{"compound": "one P atom on ML h-BN (freestanding, no defects)", "method": "r2SCAN+rVV10", "remark": "bonds of the sheet break open; the guest pulls one of the sheet's atoms from its place; the atom probably desorbs more easily than it passes; assumes that the spin changes freely", "zero-point correction to the barrier to pass through the sheet from where it lands [eV]": 0.07}
{"compound": "one Cl atom on ML h-BN (freestanding, no defects)", "method": "r2SCAN+rVV10", "remark": "bonds of the sheet break open; the atom probably desorbs more easily than it passes", "zero-point correction to the barrier to pass through the sheet from where it lands [eV]": 0.03}
{"compound": "one B atom on free-standing monolayer h-BN with a divacancy", "method": "r2SCAN+rVV10", "remark": "only between two bound sites, not for getting free; leaving the opening costs more; changing places with one of the sheet's atoms may be far easier", "zero-point correction to the barrier to pass through the sheet from where it lands [eV]": -0.03}
{"compound": "one S atom on free-standing graphene with a six-atom hole (one ring) whose 6 rim atoms are replaced by O", "method": "r2SCAN+rVV10", "remark": "assumes that the spin changes freely", "zero-point correction to the barrier to pass through the sheet from where it lands [eV]": -0.03}